Q: What does rMS-RPBEl give for Sc5Ru4Rh in P4/mmm?
A: The near-Fermi-level density of states (DOS, window half-width ≈ 0.4 eV) is 0.763 states/eV per atom.

Q: What does r2SCAN give for the N_C defect (site 4 of 4) in VTa7C8 in P-1, No. 2 (1/16 substitution)?
A: The near-Fermi-level density of states (DOS, window half-width ≈ 0.4 eV) is 0.323 states/eV per atom.

Task: estimate the LDA result for ZrHfC in P3m1, No. 156.
Answer: near-Fermi-level density of states (DOS, window half-width ≈ 0.4 eV) 0.798 states/eV per atom

Task: estimate the HSE06 result for LaPdSiGe in Amm2.
Answer: near-Fermi-level density of states (DOS, window half-width ≈ 0.4 eV) 0.333 states/eV per atom and alloy formation enthalpy from the Cmcm parent compounds LaPdGe2 and LaPdSi2 10.47 meV/atom

Task: estimate the r2SCAN result for InCr4NiSe8 in I-4m2.
Answer: near-Fermi-level density of states (DOS, window half-width ≈ 0.4 eV) 0.174 states/eV per atom, electron spin polarization in an energy window around E_F -40.60 % and largest atomic spin magnetic moment 3.077 μ_B

Q: What does HSE06 give for MoZrGe in Pnma, No. 62?
A: The near-Fermi-level density of states (DOS, window half-width ≈ 0.4 eV) is 0.351 states/eV per atom.

Task: estimate the r2SCAN result for the W_Ti defect in ZnTi2N MAX phase (1/16 substitution).
Answer: near-Fermi-level density of states (DOS, window half-width ≈ 0.4 eV) 0.490 states/eV per atom

Task: estimate the PBEsol result for NiRhPd3 in Cm, No. 8.
Answer: near-Fermi-level density of states (DOS, window half-width ≈ 0.4 eV) 1.576 states/eV per atom, electron spin polarization in an energy window around E_F -18.84 %, largest atomic spin magnetic moment 0.837 μ_B and alloy formation enthalpy from the I4/m parent compounds Rh4Ni and Pd4Ni 47.47 meV/atom